Computed values

We ran PBE0-D3(BJ) on r²SCAN+rVV10 geometries on the reaction In-O + HF → In-F + H-O of one molecule with one In-O bond in InGaZnO4 glass (at one 2.2 Å bond picked for a low transition state, with the attacked In bonded to 5 O, and the leaving O to 2 Zn and 2 In at angles of 103°, 104° and 105° to the bond) (remark: the same calculation in r2SCAN+rVV10 missed its lab check on reaction energies; a learned potential made the glass; other bonds change too; the search is unsure in glasses with a metal; the molecule falls apart with no barrier; includes a lasting rearrangement of the glass) and found that its reaction energy (from the free gas and the empty glass, negative if favourable) is -0.96 eV.
When an ordered monolayer of the thiol C18H38S (R-SH → RS* + ½ H2, R = octadecyl) on pristine (0001) facet of Ti (3.85 molecules per nm², 2 per cell) is calculated with optB88-vdW on rev-vdW-DF2 geometries (remark: this kind of calculation missed its lab check; r2SCAN+rVV10's magnetism here may be an artefact; such changes were mostly too negative; noisy by about 0.05 eV; without spin, though the layer may be magnetic), the change in work function on coating is -1.71 eV.
We ran r²SCAN+rVV10//rev-vdW-DF2 on the reaction Rh(MeCp)(chd)* → Rh(cyclo[CH2CHCHCHCHCH])(MeCp)* + H* on Rh(211) precovered with 1.7 (MeCp) per nm² (1.78 nm² cell, chd: 1,3-cyclohexadiene) (remark: the same calculation in rev-vdW-DF2 missed its lab check on clean surfaces' barriers; an adsorbed state may be short-lived; the layer has a lower arrangement that the search missed; the barrier may be too high, as the path starts above the reactants' lowest state; the saddle has no imaginary mode on a rigid slab; DFT didn't follow the whole path; the slab's lower magnetic state isn't used) and found that its activation barrier from the adsorbed reactant is 0.94 eV.
When one Ca atom on free-standing monolayer 1T-PtS2 with one S vacancy in the upper face is calculated with RPBE on r²SCAN+rVV10 geometries (remark: not checked against measurements; assumes that the spin changes freely), the barrier to pass through the sheet from where it lands (from above) is 2.29 eV and the barrier to pass through the sheet from where it lands (from below) is 2.50 eV.
When an O atom (bonded to 2 In and 1 Zn; to 2 In and 2 Zn without the defect; 3.45 Å from the defect) at interstitial H (charge -1; as a hydroxyl; nearest metals Zn at 2.3 Å, In at 2.5 Å, In at 2.7 Å, In at 2.8 Å and In at 2.9 Å) in amorphous In-Zn mixed oxide with a molar In-to-Zn ratio of 2:1 is calculated with LAK on r²SCAN geometries (remark: such values missed their lab check; a learned potential made the glass; it may ionize in a larger cell; metals trap two of the electrons, and in HSE06 such forms are almost never as stable as charge +1), the quadrupole coupling C_Q of ¹⁷O is 4.68 MHz.
We ran PBE0-D3(BJ)/SMD//B3LYP-D4 on acid hydrolysis of the Si-O bond of Si(CH2NH2)(OH)2-OSiH3 by H3O⁺ in water (cluster model of a low-k film or silane monolayer) (3 further explicit waters, etchant at 1 mol/L, associative path) (remark: this method missed its lab check; in ωB97M-V/SMD it lies below a neighboring minimum, so is no barrier from that side) and found that its Gibbs energy of the first transition state relative to the separated reactants (Si-O forms and 2 H transfers, 25 °C) is 16.6 kJ/mol and its Gibbs energy of the second transition state relative to the separated reactants (Si-O breaks and H transfer, 25 °C) is 22.7 kJ/mol.
When the band of the symmetric C-H stretch of CH3 bonded to C (2 modes per cell) at the reacting site after the step ZnEt* → Zn* + Et* (earlier: ZnEt2 dissociates at its bond to Et) on pristine Ru(0001) slab (1.0 nm² cell) is calculated with r²SCAN+rVV10 (remark: such values missed their lab check in r2SCAN+rVV10; the product may have lower forms), the harmonic wavenumber (intensity-weighted mean) is 2985 cm-1, the anharmonic wavenumber (Morse estimate) is 2849 cm-1 and the harmonic wavenumber with D in place of H is 2145 cm-1.
We ran HSE06 on r²SCAN geometries on an In atom (bonded to 5 O; to 4 O without the defect; 2.82 Å from the defect) at two interstitial H from a split H2 (charge 0; as one H on metal and a hydroxyl; the metals nearest to either H are Zn at 1.6 Å, Zn at 1.7 Å, Zn at 2.5 Å, Zn at 2.5 Å and In at 2.7 Å) in amorphous In-Zn mixed oxide with a molar In-to-Zn ratio of 1:3 (remark: such values missed their lab check, which had only other elements; a learned potential made the glass; includes a lasting rearrangement of the glass) and found that its quadrupole coupling C_Q of ¹¹⁵In is -151 MHz.
We ran DFT-r2SCAN on Ba-doped antipolar orthorhombic Pbca Hf0.5Zr0.5O2 with 3.12% Ba on the cation sites and 1.56% charge-compensating O vacancies on the O sites (clamped to the polar phase's (111) plane at +2% biaxial strain, in its own lowest orientation, one quasi-random Zr16Hf15BaO63 cell) (remark: not checked against measurements) and found that its energy relative to the polar Pca21 film is -1.6 meV per formula unit.
When an O atom (bonded to 2 In and 2 Zn; 2.97 Å from the defect) at an O vacancy with one H 2.2 Å away (charge -1; as H on metal; the missing O was bonded to 2 In and 1 Zn; the metals nearest to the vacant site are In at 1.6 Å, Zn at 1.7 Å, In at 2.4 Å, Ga at 3.3 Å and In at 3.5 Å) in a-In–Ga–Zn–O with cation ratio In:Ga:Zn = 3:1:1 is calculated with LAK on r²SCAN geometries (remark: such values missed their lab check; a learned potential made the glass; it may ionize in a larger cell; metals trap two of the electrons, and in HSE06 such forms are almost never as stable as charge +1), the quadrupole coupling C_Q of ¹⁷O is 2.49 MHz.
We ran r²SCAN+rVV10 on the band of the rock of CH3 bonded to Si (mixed with the bend of OH bonded to two Al; the highest in wavenumber of 3 such; 3 modes per cell) at the reacting site before the step O-SiMe3* + TiCl4 → O-TiCl3* + SiMe3Cl (earlier: SiMe3(NMe2) binds at O-H and loses NMe2 as HNMe2) on OH-terminated α-Al2O3(0001) with 15.3 bridging OH nm⁻² (1.4 nm² cell) (remark: not checked against measurements) and found that its infrared intensity (per cell, field normal to the surface) is 20 km/mol.
When the oxidation of the Si–C bond in Si(OH)2F-CH3 (a cluster model of a low-k organosilicate dielectric) by aqueous H2SO5 (3 further explicit waters, etchant at 1 mol/L, its parts already together, multistep oxidation) is calculated with PBE0-D3(BJ)/SMD//B3LYP-D4 (remark: this method missed its lab check; in ωB97M-V/SMD it lies below a neighboring minimum, so is no barrier from that side), the Gibbs energy of the first transition state relative to the separated reactants (Si-O forms and 2 H transfers, 25 °C) is 57.7 kJ/mol.
When gaseous TiCp(OMe) (name: (cyclopentadienyl)(methoxo)titanium) is calculated with binary-encounter-Bethe (BEB) theory on G0W0 levels//ωB97X-D3(BJ) (remark: not checked against measurements), the peak total electron-impact ionization cross section is 21.7 Å² and the electron energy at the peak of the ionization cross section is 74 eV.
We ran r²SCAN+rVV10 on an orthorhombic (Pca2_1) Hf0.5Zr0.5O2(001) ferroelectric capacitor with O-terminated IrO2(100) electrodes at zero bias (8 cation planes thick, ordered alloy, rutile IrO2 strained to fit the film, abrupt single-domain model, polarization counted from cubic fluorite, with 1 O removed for each outermost cation at its top interface, polarized away from the top interface) (remark: the same calculation in HSE06 missed its lab check; an electrode reconstructed) and found that its electron barrier (interface that the polarization points away from) is 2.38 eV, its electron barrier (interface that the polarization points toward) is 1.50 eV, its hole barrier (interface that the polarization points away from) is 2.19 eV and its hole barrier (interface that the polarization points toward) is 3.08 eV.
We ran DFT-r2SCAN on F_O–Mg_Ti in antiferrodistortive SrTiO3 (charge -1, on the O site with 2 Ti at 1.96 Å and 4 Sr at 2.76 Å, atom: F with 1 Mg at 2.00 Å, 1 Ti at 2.12 Å and 4 Sr at 2.60 to 2.95 Å, part of the defect) and found that its Bader charge of F (ground state) is -0.86 e.
We ran ωB97M-V//ωB97X-D3(BJ) on the gas-phase oxidative addition RhCp + H2S → RhHCp(SH) (remark: this method missed its lab check on activation energies; spin-contaminated) and found that its activation enthalpy at 298 K (from separated reactants, singlet path) is -53.7 kJ/mol.
We ran RPBE//rev-vdW-DF2 on Al(CH3O)(CH3)2 on aluminum-terminated D0₂₃-structured ZrAl3(110) (remark: the same calculation in rev-vdW-DF2 missed its lab check on binding energies; some starts fell apart, so it may be short-lived) and found that its harmonic free energy of adsorption at 10 Pa (200 °C) is 0.50 eV, its harmonic free energy of adsorption at 10 Pa (300 °C) is 0.79 eV and its harmonic free energy of adsorption at 10 Pa (400 °C) is 1.08 eV.
When P_Si–P_Si in zircon (ZrSiO4) (charge +1, spin 1/2, about Cs symmetry, nucleus: Zr with 8 O at 2.18 to 2.37 Å, with the most spin) is calculated with PBEsol on HSE06 geometries (remark: this charge is never the stable one), the net spin on the atom (in its Voronoi cell) is 0.478 electrons.
When gaseous MoHBr4I is calculated with ωB97X-D3(BJ) (remark: a species has a lower, rearranged form), the dipole moment is 2.44 D.
We ran ωB97X-D3(BJ) on the gas-phase ligand exchange Ta(CH3)2F3 + Al(CH3)3 → Ta(CH3)3F2 + Al(CH3)2F and found that its Al-F distance (new bond in the second product) is 1.67 Å, its Al-F Mayer bond order (new bond in the second product) is 1.06 and its Hirshfeld charge on the Al in the second product is 0.65 e.
We ran B3LYP-D4/C-PCM with no outer waters on aqueous [AsO3(C2H3O2)]²⁻ (tetrahedral, singlet, ligand bound by 1 carboxyl O; ligand, in any protonation state: acetate) and found that its bond length from As to the ligand's carboxyl O is 1.921 Å and its bond length from As to oxo is 1.674 Å.
We ran r²SCAN molecular dynamics on the Ga primary knock-on atom (PKA) in GaSb in F-43m, No. 216 (bonded to 4 Sb, 144-atom cell at 0 K, kicked along [1 1 0.17], 28° from pointing at a bonded neighbour, on a line that passes 0.5 Å from the Ga atom 4.3 Å ahead, one trajectory after a recoil of 11.9 eV) and found that its distance of the struck atom from its site (at 657.29 fs) is 5.49 Å.
When Ni_Si in Si2CN4 in Aea2, No. 41 is calculated with DD-RSH-CAM (remark: this charge state isn't settled), the distance from the Ni atom to its nearest neighbour, N (charge +2) is 1.94 Å, the displacement of the Ni atom from the lattice site (charge +2) is 0.30 Å, the distance from the Ni atom to its nearest neighbour, N (charge +1) is 1.87 Å, the displacement of the Ni atom from the lattice site (charge +1) is 0.32 Å, the distance from the Ni atom to its nearest neighbour, N (charge 0) is 1.81 Å and the displacement of the Ni atom from the lattice site (charge 0) is 0.15 Å.
We ran r²SCAN + Landauer transport on molybdenum substituted on the Cu sublattice at the symmetric (112)[1-10] tilt grain boundary in θ-CuAl2 (1.21 solute atoms per nm²) (remark: this method missed its lab check on pure metals' clean boundaries; may include another fault beside the boundary; a lower structure may exist; may not be converged) and found that its specific resistance added to the clean boundary's is 0.322 fΩ m², its specific resistance is 0.910 fΩ m², its mean electron reflection probability is 47.5 % and its Landauer conductance per area is 0.5219 ×10¹⁵ S/m².
We ran DFT-HSE06 on Hf_Al–V_Al in AlN (charge -1, spin 1/2, about C1 symmetry, nucleus: Al with 4 N at 1.87 to 1.90 Å, 1.87 Å from the atom with the most spin) (remark: the isotropic part lacks core polarization) and found that its isotropic ²⁷Al hyperfine coupling a is -29.4 MHz and its axial ²⁷Al hyperfine coupling b (A∥ = a + 2b) is 1.09 MHz.
We ran DFT-r2SCAN on substitutional vanadium in Hf in P63/mmc, No. 194 (remark: not checked against measurements) and found that its solution energy (against bulk V) is 0.76 eV.
We ran optB86b-vdW on r²SCAN geometries on rhenium diffusion by exchange with a vacancy in NbSi2 in P6222, No. 180 (on Nb's site, paired with a vacancy of Nb, rich limits set by the pure elements or spontaneous vacancies, ignoring other compounds) (remark: the same calculation in r2SCAN missed its lab check; diffusion in real samples may be far faster) and found that its activation energy of diffusion with equilibrium vacancies (Nb-rich) is 8.42 eV and its activation energy of diffusion with equilibrium vacancies (Si-rich) is 6.82 eV.
When O_i–V_Zr in Zr4Al3 in P6/mmm, No. 191 (vacancy on the 2d Zr site) is calculated with RPBE (remark: not checked against measurements; a lower pair with a displaced host atom isn't counted; only metastable, as the same atoms are lower as a pair), the formation energy relative to that of O's most stable site (extreme Zr-rich limit, where a native defect costs no energy) is 3.51 eV, the formation energy relative to that of O's most stable site (extreme Al-rich limit, where a native defect costs no energy) is 2.32 eV and the formation energy relative to that of O's most stable site (chemical potentials midway between their two extremes) is 2.92 eV.
When a vacancy of S next to a vacancy of Zn in zinc-blende ZnS in F-43m (charge 0, atom: Zn with 4 S at 2.27 to 2.38 Å, 3.7 Å from the defect) is calculated with DFT-r2SCAN, the Bader charge of Zn (ground state) is 0.93 e and the change in the Bader charge of Zn (from the perfect crystal) is -0.01 e.
We ran HSE06 on r²SCAN geometries on an O atom (bonded to 3 In and 1 Ga at 1.92 to 2.49 Å) in amorphous In-Ga mixed oxide with a molar In-to-Ga ratio of 3:1 (defect-free, quenched sample 8) (remark: such values missed their lab check; a learned potential made the glass) and found that its quadrupole coupling C_Q of ¹⁷O is 2.89 MHz.
When Os_Ge in rutile GeO2 (charge 0, spin 1, about D2h symmetry) is calculated with DFT-HSE06, the net spin on all the Ge atoms is 0.01 electrons, the net spin on all the O atoms is 0.54 electrons and the net spin on all the Os atoms is 1.45 electrons.
We ran DFT-PBEsol on polar o-Hf0.5Zr0.5O2 co-doped on the cation sublattice with La (6.25%) and Ta (6.25%) (clamped to the polar phase's (001) plane at +2% biaxial strain, in its own lowest orientation, one quasi-random Hf14Zr14La2Ta2O64 cell) (remark: not checked against measurements) and found that its shortest edge of the pseudocubic cell is 5.010 Å, its middle edge of the pseudocubic cell is 5.173 Å and its longest edge of the pseudocubic cell is 5.368 Å.